Computed values

Task: estimate the r2SCAN+U result for CaV2O5 (#59).
Answer: largest spin moment within a sphere 0.71 μB, mean spin splitting in the top 1 eV of filled states 0.003 eV, mean spin splitting in the bottom 1 eV of empty states 0.004 eV and best other order less best altermagnet 0.1 meV per magnetic atom

Task: estimate the r2SCAN result for Tb2Ir3Ge5 (#72).
Answer: mean interband ε2 from 800 to 2500 nm 27

Q: What does r2SCAN give for Mg3Rh4Sn (#166)?
A: The interband ε2 (3 eV) is 9.2 and the interband ε2 (5 eV) is 8.0.

Task: estimate the r2SCAN result for Ir2MoAl (P4/mmm).
Answer: permittivity at 633 nm (ε1) 17 and permittivity at 633 nm (ε2) 38